DFT results

| Compound | Symmetry | System | Functional | Remark | Result |
|---|---|---|---|---|---|
| V2TiMoO8 | Cmm2 | (010) surface, 9.9 Å film | PBEsol | - | E_vac − E_F 4.97 eV |
| RhCo3As4S4 | R3, no. 146 | - | PBEsol | - | strong-absorption onset (α = 10 μm⁻¹) 1.335 eV; reflectance R at λ = 589 nm 53.74 %; refractive index at 589 nm 5.101; 589 nm extinction coefficient 2.624; refractive index at 193 nm 1.246; 193 nm extinction coefficient 1.991 |
| CdZn2STe2 | I-4m2 | (100) surface, 4.2 Å film | HISS | - | electron affinity 3.04 eV |
| MgCa4 | I4/m, no. 87 | (110) surface, t_film = 13.6 Å | HISS | doubtful: it includes the strain energy of another functional's geometry | surface formation energy 0.50 J m⁻² |
| TlThTe2Br | P21/m, no. 11 | (110) surface, t_film = 8.0 Å | PBEsol | - | IP 5.60 eV |
| CaPtAl | Pbcm | neutral Pt-on-Al antisite, 24-atom cell, from the pure elements | BEEF-vdW | doubtful: it includes the strain energy of another functional's geometry | E_f 0.07 eV |
| Sn3Ge4C | P3m1, no. 156 | (11-20) surface, t_film = 10.1 Å | HISS | - | DOS within ~0.2 eV of E_F 0.214 states/eV per atom |
| Hf3ZrS5Te3 | Pm | neutral S vacancy (site 2 of 5), 24-atom cell | vdW-DF2 | doubtful: the moment doesn't fit the electron count, so bands are partly filled on this k-mesh | total magnetization of the cell 1.6 μ_B; largest single-site spin moment (m_max) 0.452 μ_B |
| Ga2Zn2Au2Ca | R-3m, no. 166 | Ag on the Zn site, substituted fraction x = 1/8 | PET-OMat-S (machine-learned potential) | - | substitution energy -0.04 eV |
| Y2MgSe3 | I4/mmm, no. 139 | - | PET-OMat-S (machine-learned potential) | - | lowest zone-center optical phonon frequency (negative if imaginary) 61.72 cm-1 |
| Y2MgS3 | - | (100)-cut slab, around 8 Å thick, {110} surface in the parent cubic setting, substitutional Dy on the outermost Y sites | PBEsol | - | DOS within ~0.2 eV of E_F 1.284 states/eV per atom; near-E_F spin polarization -66.99 %; largest single-site spin moment (m_max) 4.484 μ_B |
| Sn2CuAu | R-3, no. 148 | Li on the Cu site (next to 1 Au, 1 Cu and 6 Sn), substituted fraction x = 1/6 | r2SCAN | - | DOS within ~0.4 eV of E_F 0.330 states/eV per atom |